MoPtGa (Cmmm) (+1% uniaxial strain along [100]) was studied in PBEsol+DMFT, where its largest screened d-shell local moment in the paramagnetic phase equals 0.190 μ_B, its maximum short-time (τ = 0) d-shell moment equals 1.785 μ_B and its mass enhancement m*/m equals 1.129. HfFe4Pt (F-43m) (spins up-up-down-down) was studied in PBEsol+SOC, where its magnetic moment equals 0.00 μB/atom. Within hybrid DFT (HSE06), Cu2B2SSe3 (P1) is found to have a volume per atom of 16.2 Å³/atom. Cr4FeAl5 (P4/mmm) was studied in MACE-MPA-0 (machine-learned potential), where its Hill-averaged shear modulus G_H equals 60.47 GPa, its isotropic Young's modulus in the Voigt–Reuss–Hill (VRH) scheme equals 153.2 GPa, its second-order elastic constant C11 equals 138.7 GPa, its second-order elastic constant C12 equals 85.76 GPa, its second-order elastic constant C13 equals 96.84 GPa and its second-order elastic constant C33 equals 152.6 GPa. Al (R-3m) (at 5 GPa) was studied in DFT-PBEsol, where its electronic DOS in a window of about ±0.2 eV centered on the Fermi energy equals 0.392 states/eV per atom, its mean magnitude of the group velocity on the Fermi surface equals 12.96 10⁵ m/s and its relative enthalpy ΔH vs. the body-centered cubic structure equals -86.86 meV atom⁻¹. BaPd2S4 (P21/m) (-0.8% biaxial strain in the (001) plane) was studied in GW (G₀W₀@PBE), where its computed minimum vertical band gap equals 1.661 eV. Within DFT (r2SCAN), In4GaN5 (I-4) (+1.2% biaxial strain in the (001) plane) is found to have a unit-cell parameter a of 7.826 Å, a unit-cell edge length c of 4.825 Å, a mass density of 6.732 g/cm³, a mean distance to the closest neighbouring atom of 2.063 Å, a minimum distance from N to its nearest neighbors of 1.970 Å and a longest center-to-vertex distance in the N coordination polyhedron of 2.174 Å. CdSnO3 (R-3) (on the lattice of MgSnO3) was studied in DFT-PBEsol, where its mean distance to the closest neighbouring atom equals 2.012 Å and its average nearest-neighbor distance at the 6-coordinate Cd site equals 2.223 Å. Mg4NiO5 (C2/m) (spins up-up-down) was studied in DFT-PBEsol, where its mean distance to the closest neighbouring atom equals 2.081 Å. Within DFT-PBEsol, In5GaNAs5 (Cm) is found to have an electronic DOS in a window of about ±0.4 eV centered on the Fermi energy of 0.133 states/eV per atom. Within LMBJ, Na2AuCoO4 (Pm) is found to have a largest single-site spin moment (m_max) of 1.968 μ_B. Within PET-OMat-S (machine-learned potential), Rh8Ga (I4/mmm) is found to have a Hill-averaged shear modulus G_H of 103.8 GPa, an isotropic Young's modulus in the Voigt–Reuss–Hill (VRH) scheme of 269.9 GPa, a second-order elastic constant C11 of 381.8 GPa, a second-order elastic constant C12 of 122.3 GPa, a second-order elastic constant C13 of 170.0 GPa and a second-order elastic constant C33 of 334.5 GPa.